Simulation summary

According to LAK, the (0 1 0) face of Ge₆TeSe₅ (Cm) (film 5.9 angstroms in thickness) has an ionization energy of 5.23 eV.

According to LDA, a sheet of Ge2SeTe (Pmc21) (3 layers) (remark: doubtful: the cells may differ in a second way, such as a distortion that only some of them made, so their differences needn't come from the stated change) has an ionization energy of 4.20 eV.

According to PBEsol, the (100) surface of RbSrSb (P4/nmm) (5.6 Å film) has an ionization energy of 2.38 eV.

According to PBEsol, the (11-20) face of Mg₂Pb₃S₃Se₂ (R3m) (film 4.0 angstroms in thickness) has an ionization energy of 5.32 eV.

At the N12-SX level, a thin film exposing the (10-10) face of CaAuSb (thickness ≈ 8 Å, Ag substituted for the outermost Au) shows an ionization energy of 4.03 eV.

At the LDA level, the (10-10) surface of K2Pb2Ge2O7 (P-3) (15.0 Å film) shows an ionization energy of 5.00 eV.

At the HSE06+D3(BJ) level, a sheet of NbCoTe2 (P3m1) (2 layers) (remark: doubtful) shows an ionization energy of 5.24 eV.

At the rVV10 level, a freestanding sheet of CoI₃ (C2/m) (layer number N = 1) shows an ionization energy of 5.56 eV.

At the SCAN+rVV10 level, the (11-20) face of KMgSbCl₆ (P312) (film 6.7 angstroms in thickness) shows an ionization energy of 7.47 eV.

According to r²SCAN, the (1 0 0) face of GaAl₂AsSb₂ (I-4m2) (film 8.5 angstroms in thickness) has an ionization energy of 4.99 eV.

At the r2SCAN+rVV10 level, the (11-20) face of SrCoSeO₆ (P312) (film 9.7 angstroms in thickness) shows an ionization energy of 6.77 eV.

At the r²SCAN level, the (110) surface of Cd2SnO4 (C2/m) (12.5 Å film) shows an ionization energy of 6.57 eV.

At the HSEsol level, a freestanding sheet of Bi₂Sb₄SeTe₈ (Cm) (thickness of 2 layers) (remark: doubtful) shows an ionization energy of 5.08 eV.

According to r²SCAN, a freestanding sheet of BiIn₂SbTe₆ (remark: doubtful) has an ionization energy of 5.16 eV.

According to SOGGA, the (100) surface of InGaPSb (Pmm2) (18.9 Å film) has an ionization energy of 4.38 eV.

At the LDA level, a thin film exposing the (001) face of RbNaMgO₂ (~9 Å thick, indexed on the ordered crystal's axes, outermost Rb replaced by Tl) shows an ionization energy of 4.22 eV.

According to HISS, the (010) surface of Ba2BiNbO6 (C2/m) (12.0 Å film) has an ionization energy of 6.23 eV.

At the SCAN+rVV10 level, the (0 1 0) face of Cu₂SiTe₃ (Fdd2) (film 12.5 angstroms in thickness) shows an ionization energy of 5.04 eV.

According to TASK, the (1 0 1) face of palladium sulfide (P4₂/mmc) (film 9.1 angstroms in thickness) has an ionization energy of 5.50 eV.

At the HSE06 level, the (1 1 0) face of NaAlSe₂ (I-42d) (film 4.7 angstroms in thickness) shows an ionization energy of 6.13 eV.

According to r²SCAN, a freestanding sheet of Hf₄ZrSe₁₀ (C2/m) (thickness of 2 layers) has an ionization energy of 5.85 eV.

According to r2SCAN+rVV10, the (11-20) face of NaICl₂ (P6₃/mmc) (film 10.9 angstroms in thickness) has an ionization energy of 6.12 eV.

According to MS0, the (1 1 0) face of SnGe₂ (Cmcm) (H-passivated thin film, t = 8.2 Å) has an ionization energy of 4.84 eV.

According to PBEsol, the (11-20) face of GeHfO₃ (R3m) (film 8.6 angstroms in thickness) has an ionization energy of 5.83 eV.